Simulation summary

r2SCAN gives Hf₃Cu₂Al₄ (C2/m) a mean Bader basin volume (Hf) of 15.8 Å³, a mean Bader basin volume (Cu) of 20.3 Å³ and a mean Bader basin volume (Al) of 15.4 Å³. r2SCAN+rVV10 gives K₃CrPu₃S₈ (R3̄m) a mean Bader basin volume (K) of 21.4 Å³, a mean Bader basin volume (Cr) of 10.5 Å³, a mean Bader basin volume (Pu) of 20.0 Å³ and a mean Bader basin volume (S) of 31.5 Å³.